According to HSE06 ΔSCF on r2SCAN geometries, the C–Sn complex (C_O–Sn_Hf) in monoclinic HfO2 (charge -2, on the O site with 4 Hf at 2.14 to 2.25 Å, atom: Hf with 6 O at 2.08 to 2.27 Å and 1 C at 2.18 Å, 2.2 Å from the defect) (remark: such values missed their lab check, which had only other elements; the frozen core may make Hf's shifts 10 to 20% too large) has a change in hafnium 4f binding energy from its perfect-crystal value of -1.39 eV.